First-principles data

We ran r2SCAN meta-GGA on the complex formed by a F substitutional on O and a Si vacancy in alpha-quartz silicon(IV) oxide (space group P3₂21, No. 154) (most stable geometry for each charge state) (remark: not checked against measurements) and found that its V_rel (q = +1, EF = VBM) is -5.8 Å^3, its relaxation volume ΔV_rel of the +1 charge state, Fermi energy at the conduction band edge is 9.1 Å^3, its dE_f/dε_∥ ((001) biaxial strain, tension positive, charge state +1, EF = E_VBM) is 52 meV/%, its minimum ∂E_form/∂ε over orientations, uniaxial tension along [100] with lateral relaxation, charge state +1, Fermi level at Ev is -61 meV/% and its strain coefficient of the formation energy (tension positive) for uniaxial loading along [100] with free lateral relaxation, most positive over orientations, charge +1, Fermi level at EV is 110 meV/%.

When the coherent twin boundary on (111) in BN (space group F-43m) (a rotation twin, under 3% tensile strain along the plane's normal, counting the work against that constant stress) is calculated with LDA on r2SCAN geometries, the electron potential-energy step across the fault, towards the cation face is 0.031 eV.

We ran HSE06 hybrid DFT on Sc on Mg's site in MgO (space group Fm-3m) (in its lowest form at each charge) (remark: not checked against measurements) and found that its defect relaxation volume for q = 0 is 6.3 Å^3.

When an O atom (bonded to 3 In; to 3 In and 1 Ga without the defect; 3.06 Å from the defect) at an O vacancy (charge +2; the missing O was bonded to 1 In, 1 Ga and 1 Zn; nearest metals Ga at 2.3 Å, In at 2.5 Å, Zn at 2.7 Å, Ga at 2.7 Å and Ga at 3.2 Å) in amorphous-phase InGaZnO₄ is calculated with LAK on r2SCAN geometries (remark: such values missed their lab check; a learned potential made the glass), the ¹⁷O quadrupolar coupling constant C_Q is 3.46 MHz.

We ran r2SCAN meta-GGA on an O atom (bonded to 3 In and 1 Ga; 2.16 Å from the defect) at an O vacancy holding one H (charge +1; as H on metal; the missing O was bonded to 4 In; nearest metals In at 2.0 Å, In at 2.3 Å, In at 2.4 Å, In at 2.4 Å and In at 3.4 Å) in a-InGaZnO (In:Ga:Zn = 3:1:2) (remark: such values missed their lab check; a learned potential made the glass; the structure isn't a minimum in HSE06; includes a lasting rearrangement of the glass) and found that its ¹⁷O quadrupolar coupling constant C_Q is 2.71 MHz and its η (EFG) is 0.54.

When interstitial copper at a coherent (111) twin boundary in cubic elemental silicon (Si) (space group Fd-3m, No. 227) (q = +1, with respect to the lowest-energy site in the bulk) is calculated with PBEsol on rescaled r2SCAN geometries (VASP) (remark: not checked against measurements), the E_site at d = 2.8 Å from the fault center (next to 4 Si) is -0.029 eV.

We ran r2SCAN+rVV10 on the reaction Hf(NEtMe)4 → C12H31HfN4* + H* (by C-H scission; Hf(NEtMe)4 = tetrakis(ethylmethylamido)hafnium) at a full inhibitor layer of acetylacetone (enol) (bound by Hacac → C5H7O2* + ½ H2; 2.7 per nm²), less one molecule per cell, on clean Cu(111) (1.48 nm² supercell) (remark: not checked against measurements; from a constrained structure, not a true saddle; the inhibitors move aside, over an unknown barrier) and found that its apparent barrier (transition state vs. separated reactants) is -0.06 eV, its Ea from the adsorbed state is 1.12 eV and its ΔE‡ shift of the TS level by the inhibitor (inhibited − uninhibited, best site on each) is 1.27 eV.

We ran r2SCAN+rVV10 on the reaction Si-Si + H2O → Si-OH + H-Si of one molecule with one Si-Si bond in Si₅₂N₅₆H₁₆ model of Si-rich a-SiN:H with 13% hydrogen content (at one 2.26 Å bond picked for a low transition state, with the attacked Si bonded to 3 N and 1 Si, and the leaving Si to 3 N and 1 Si at angles of 96°, 109° and 122° to the bond, at the transition state) (remark: the glass is a bond-switching model; the highest of 2 saddles) and found that its magnitude of the imaginary frequency with all other glass atoms fixed is 1322 cm⁻¹, its Si–Si distance between the attacked center and the leaving atom is 2.79 Å, its Si(attacked)–O(molecule) distance is 1.66 Å, its interatomic distance between the reacting molecule's O and the migrating H is 3.19 Å and its d(Si_leaving–H_transferred) is 1.94 Å.